Calculated properties

formula; symmetry; case; method; volume [Å³/atom]
Y2Cu2GeSn; P-6m2, No. 187; -; r²SCAN; 20.6
CFC-12 (CCl2F2); Fdd2, No. 43; under an applied pressure of 3 GPa; HSE06+D3(BJ); 16.4
Cs2KMoBr6; Fm-3m, No. 225; -; BEEF-vdW; 39.8
K2AgSbO4; I-4, No. 82; -; PBEsol+D3; 17.5